DFT results

When a sheet of WMoSe3Te (-0.75% uniaxial strain along a shortest lattice vector) is calculated with GLLB-SC, the calculated band gap is 1.94 eV.
We ran LDA+U on TiBi2FeO6 (C2/m) and found that its calculated band gap is 0.00 eV.
We ran HSE06 on MnTe (P63/mmc) (at 4 GPa) and found that its net magnetic moment is 0.00 μB/atom.
We ran HSE06@PBE on Ge₃Si₃N₈ (Cc) ((001) in-plane biaxial strain of -1.2%) and found that its calculated smallest direct gap is 5.027 eV.
We ran SevenNet-0 (machine-learned potential) on La2PbZrO6 (R-3) and found that its elastic constant C44 is 33.58 GPa, its Poisson's ratio (Hill average) is 0.307, its longitudinal speed of sound in a polycrystal is 4.630 km/s, its transverse speed of sound in a polycrystal is 2.444 km/s and its elastic Debye temperature is 317.6 K.
When Cu2InScO4 (P-3m1) is calculated with PBE, the bulk modulus is 128 GPa.
We ran PET-OMat-S (machine-learned potential) on RuNiAl₂ (P4/mmm) ((001) in-plane biaxial strain of -1%) and found that its volume is 12.7 Å³/atom.
We ran LDA on cubic perovskite yttrium orthoaluminate and found that its mean electron effective mass is 0.45 m_e.